Simulation summary

trigonal InTbCaBr6 (P-31c)
functional: r²SCAN+rVV10 shifted to the HSE06 gap
remark: 4f levels left out
optical absorption edge at 1 μm⁻¹ (direct transitions only): 4.02 eV
calculated absorption onset energy minus bandgap: 0.26 eV
optical absorption edge at 10 μm⁻¹ (direct transitions only): 4.21 eV
direct absorption coefficient at 589 nm: 0.00 per μm
theoretical maximum power conversion efficiency of a 0.5 μm thick solar cell from direct absorption: 0.0 %

orthorhombic NiAgLiF4 (Imma)
functional: r²SCAN+U shifted to the HSE06 gap
optical absorption edge at 1 μm⁻¹ (direct transitions only): 4.82 eV
calculated absorption onset energy minus bandgap: 0.74 eV
optical absorption edge at 10 μm⁻¹ (direct transitions only): 5.83 eV
direct absorption coefficient at 589 nm: 0.00 per μm
theoretical maximum power conversion efficiency of a 0.5 μm thick solar cell from direct absorption: 0.0 %

triclinic C15H16Cl2N2Pd (P-1)
functional: r²SCAN+rVV10 shifted to the HSE06 gap
optical absorption edge at 1 μm⁻¹ (direct transitions only): 2.79 eV
calculated absorption onset energy minus bandgap: 0.03 eV
optical absorption edge at 10 μm⁻¹ (direct transitions only): 2.83 eV
direct absorption coefficient at 589 nm: 0.00 per μm
theoretical maximum power conversion efficiency of a 0.5 μm thick solar cell from direct absorption: 6.9 %

monoclinic NpMgSr2O6 (P21/c)
functional: r²SCAN shifted to the HSE06 gap
optical absorption edge at 1 μm⁻¹ (direct transitions only): 4.99 eV
calculated absorption onset energy minus bandgap: 0.71 eV
optical absorption edge at 10 μm⁻¹ (direct transitions only): 5.07 eV
direct absorption coefficient at 589 nm: 0.00 per μm
theoretical maximum power conversion efficiency of a 0.5 μm thick solar cell from direct absorption: 0.0 %